Compound; Symmetry; System; Theory; Calculated bandgap energy [eV]; experiment
ordered BiI₂.₅Cl₀.₅; Cm, monoclinic; -; HSE06; 2.38; -
cesium lutetium gold iodide (Cs₂LuAuI₆); Fm3̄m, cubic; -; r²SCAN+rVV10; 1.20; -
cubic perovskite RbBeF₃; -; -; HSE06; 9.49; -
potassium magnesium arsenide (KMgAs); P4/nmm, tetragonal; start: r²SCAN; GW (G₀W₀@r²SCAN); 2.51; -
Lu2CSb; P63/mmc; -; r²SCAN; 0.00; -
lead bismuth tantalum oxide (PbBi₂Ta₂O₉); Fmm2, orthorhombic; -; HSE06; 3.82; -
double perovskite Cs2AgAsCl6; Fm-3m; -; r²SCAN+rVV10; 1.42; -
Bi1 Li2 O6 Sb1; C2, monoclinic; -; HSE06; 3.20; -
ordered As₂Te₁.₅S₁.₅; P1̄, triclinic; -; r²SCAN+rVV10; 1.31; -
potassium silver selenide (KAgSe); P4/nmm, tetragonal; -; HSE06; 1.40; -
ordered GeI₀.₅Cl₁.₅; Cm, monoclinic; -; HSE06; 1.68; -
PtGe2; Fm-3m; -; PBEsol; 0.00; PtGe2 (Pnnm): band gap = 0 eV (metallic, no gap)